First-principles data

## NaHgAs [P4/nmm]
r²SCAN with spin-orbit coupling results
signed inversion gap at the r2SCAN level (positive if normal, negative if inverted): -0.33 eV

## SrSn2As2 [P-3m1]
r²SCAN with spin-orbit coupling results
signed inversion gap at the r2SCAN level (positive if normal, negative if inverted): 0.15 eV

## trigonal Li2PdAt6 [P-31m]
r²SCAN with spin-orbit coupling results
signed inversion gap at the r2SCAN level (positive if normal, negative if inverted): -0.45 eV

## trigonal YBiCI2 [P3m1]
r²SCAN with spin-orbit coupling results
signed inversion gap at the r2SCAN level (positive if normal, negative if inverted): 0.64 eV

## BiPoI [R-3m]
r²SCAN with spin-orbit coupling results
signed inversion gap at the r2SCAN level (positive if normal, negative if inverted): -0.21 eV

## tetragonal Na2PtH4 [I4/mmm]
r²SCAN with spin-orbit coupling results
signed inversion gap at the r2SCAN level (positive if normal, negative if inverted): 2.27 eV

## tetragonal BaZnBi2 [I4/mmm]
r²SCAN with spin-orbit coupling results
signed inversion gap at the r2SCAN level (positive if normal, negative if inverted): 0.36 eV

## cubic perovskite BaPbO3
r²SCAN with spin-orbit coupling results
signed inversion gap at the r2SCAN level (positive if normal, negative if inverted): -0.57 eV

## hexagonal CaTlP [P63/mmc]
r²SCAN with spin-orbit coupling results
signed inversion gap at the r2SCAN level (positive if normal, negative if inverted): -1.37 eV

## rhombohedral SnTe [R-3m]
r²SCAN with spin-orbit coupling results
signed inversion gap at the r2SCAN level (positive if normal, negative if inverted): 0.16 eV

## hexagonal KZnSb [P-6m2]
r²SCAN with spin-orbit coupling results
signed inversion gap at the r2SCAN level (positive if normal, negative if inverted): 0.89 eV

## SrPb2As2 [R-3m]
r²SCAN with spin-orbit coupling results
signed inversion gap at the r2SCAN level (positive if normal, negative if inverted): -0.22 eV

## AuInTe2 [I-42d]
r²SCAN with spin-orbit coupling results
signed inversion gap at the r2SCAN level (positive if normal, negative if inverted): -0.51 eV

## rhombohedral PbSnTe2 [R-3m]
r²SCAN with spin-orbit coupling results
signed inversion gap at the r2SCAN level (positive if normal, negative if inverted): 0.02 eV

## monoclinic ordered Hg0.5Cd0.5O [C2/m]
r²SCAN with spin-orbit coupling results
signed inversion gap at the r2SCAN level (positive if normal, negative if inverted): 2.45 eV

## hexagonal NaYGa4 [P-6m2]
r²SCAN with spin-orbit coupling results
signed inversion gap at the r2SCAN level (positive if normal, negative if inverted): -0.37 eV

## Li10AuN3 [Pmmm]
r²SCAN with spin-orbit coupling results
signed inversion gap at the r2SCAN level (positive if normal, negative if inverted): 0.61 eV

## cubic ordered HgTe0.75Se0.25 [P-43m]
r²SCAN with spin-orbit coupling results
signed inversion gap at the r2SCAN level (positive if normal, negative if inverted): -0.77 eV

## trigonal Sb2SeI [P-3m1]
r²SCAN with spin-orbit coupling results
signed inversion gap at the r2SCAN level (positive if normal, negative if inverted): -0.28 eV

## orthorhombic LiGaSn2 [Imma]
r²SCAN with spin-orbit coupling results
signed inversion gap at the r2SCAN level (positive if normal, negative if inverted): -0.36 eV

## K4HgAs2 [R-3m]
r²SCAN with spin-orbit coupling results
signed inversion gap at the r2SCAN level (positive if normal, negative if inverted): 1.13 eV

## tetradymite-type Bi2Te2Se [R-3m]
r²SCAN with spin-orbit coupling results
signed inversion gap at the r2SCAN level (positive if normal, negative if inverted): -0.38 eV

## SrAgBi [P63/mmc]
r²SCAN with spin-orbit coupling results
signed inversion gap at the r2SCAN level (positive if normal, negative if inverted): -0.89 eV

## half-Heusler HfIrAs
r²SCAN with spin-orbit coupling results
signed inversion gap at the r2SCAN level (positive if normal, negative if inverted): -0.29 eV

## hexagonal BaIn2Sb2 [P-6m2]
r²SCAN with spin-orbit coupling results
signed inversion gap at the r2SCAN level (positive if normal, negative if inverted): -0.24 eV

## KCdAs [P4/nmm]
r²SCAN with spin-orbit coupling results
signed inversion gap at the r2SCAN level (positive if normal, negative if inverted): 0.58 eV

## TlIrCl6 [R-3m]
r²SCAN with spin-orbit coupling results
signed inversion gap at the r2SCAN level (positive if normal, negative if inverted): 0.53 eV

## cubic YPtSb [F-43m]
r²SCAN with spin-orbit coupling results
signed inversion gap at the r2SCAN level (positive if normal, negative if inverted): 0.34 eV

## monoclinic ordered TaSe0.5S2.5 [P21/m]
r²SCAN with spin-orbit coupling results
signed inversion gap at the r2SCAN level (positive if normal, negative if inverted): -0.19 eV

## ThTe2 [P4/nmm]
r²SCAN with spin-orbit coupling results
signed inversion gap at the r2SCAN level (positive if normal, negative if inverted): 0.37 eV

## tetragonal BaZnPo2 [I4/mcm]
r²SCAN with spin-orbit coupling results
signed inversion gap at the r2SCAN level (positive if normal, negative if inverted): 0.31 eV

## trigonal SrLa2Pb2As4 [P-3m1]
r²SCAN with spin-orbit coupling results
signed inversion gap at the r2SCAN level (positive if normal, negative if inverted): -0.10 eV